| crystal | space group | case | method | remark | result |
|---|---|---|---|---|---|
| ScBi2GaO6 | R3 | -0.5% uniaxial strain along [0001] | MACE-MPA-0 (machine-learned potential) | - | energy relative to the unstrained cell 0.139 meV/atom; uniaxial stress, positive in tension -0.646 GPa |
| Li$_{4}$BaN$_{2}$ | I4$_{1}$/amd, tetragonal | +1% (110) biaxial strain, out-of-plane dimension fixed | PBEsol | - | energy relative to the unstrained cell 0.811 meV/atom; mean in-plane stress, positive in tension 1.184 GPa |
| ScTi$_{3}$C$_{4}$ | Cmmm, orthorhombic | biaxially strained by -1.5% in the (010) plane | GFN1-xTB (tight binding) | - | energy relative to the unstrained cell 6.244 meV/atom; mean in-plane stress, positive in tension -7.021 GPa |
| TiTa$_{5}$Ru$_{6}$ | P2/m, monoclinic | biaxially strained by -1% in the (010) plane | MACE-MPA-0 (machine-learned potential) | - | energy relative to the unstrained cell 3.412 meV/atom; mean in-plane stress, positive in tension -3.491 GPa |
| ordered Hf$_{0.4}$Ti$_{0.6}$N | Immm, orthorhombic | +3% (010) biaxial strain, out-of-plane dimension fixed | PET-OMAD-S (machine-learned potential) | - | energy relative to the unstrained cell 33.82 meV/atom; mean in-plane stress, positive in tension 16.15 GPa |
| AuAg$_{9}$In$_{2}$ | Cmmm, orthorhombic | biaxially strained by +2.4% in the (001) plane | PBE | doubtful | energy relative to the unstrained cell 2.756 meV/atom |
| InScO$_{3}$ | P6$_{3}$/mmc, hexagonal | biaxially strained by -0.75% in the (0001) plane | PBEsol | - | energy relative to the unstrained cell 1.890 meV/atom; mean in-plane stress, positive in tension -2.882 GPa |
| PtPdNi$_{2}$Si$_{4}$ | Pm, monoclinic | biaxially strained by +2.4% in the (100) plane | PET-OMat-S (machine-learned potential) | - | energy relative to the unstrained cell 9.227 meV/atom; mean in-plane stress, positive in tension 4.348 GPa |